With r²SCAN on HSE06 geometries, we obtain for interstitial N in monoclinic HfO2 (P21/c) (charge +2, spin 1/2, about C1 symmetry, nucleus: O with 4 Hf at 2.08 to 2.26 Å, 2.42 Å from the atom with the most spin) (remark: in a test radical the isotropic part was over 25% off the all-electron value) a ¹⁷O isotropic hyperfine coupling constant of -13.4 MHz and a uniaxial hyperfine constant b of the oxygen-17 nucleus (A∥ = a + 2b) of -3.84 MHz.
Calculations on Zr$_{\mathrm{Si}}$–V$_{\mathrm{O}}$ in alpha-quartz SiO$_{2}$ (P3$_{2}$21) (charge -1, spin 1/2, about C1 symmetry, nucleus: O with 2 Si at 1.61 to 1.62 Å, 3.55 Å from the atom with the most spin) with PBEsol on HSE06 geometries yield a ¹⁷O isotropic hyperfine coupling constant of -17.3 MHz, a uniaxial hyperfine constant b of the oxygen-17 nucleus (A∥ = a + 2b) of -0.68 MHz, a ¹⁷O NQCC of -5.20 MHz and a Voronoi spin population of the atom of 0.029 electrons.
With HSE06 hybrid DFT, we obtain for an O$_{\mathrm{i}}$ center in α-Al$_{2}$O$_{3}$ (R$\bar{3}$c) (charge +2, spin 1, about C1 symmetry, nucleus: O with 1 O at 1.33 Å and 1 Al at 1.87 Å, part of the defect and with the most spin) (remark: a lower, rearranged state exists; the ground state is unsure) a ¹⁷O isotropic hyperfine coupling constant of -58.8 MHz, a uniaxial hyperfine constant b of the oxygen-17 nucleus (A∥ = a + 2b) of -36.6 MHz, a ¹⁷O NQCC of -12.3 MHz, a quadrupole asymmetry parameter of 0.63, a Voronoi spin population of the atom of 0.694 electrons and a s-orbital spin population in the atom's PAW sphere of 0.018 electrons.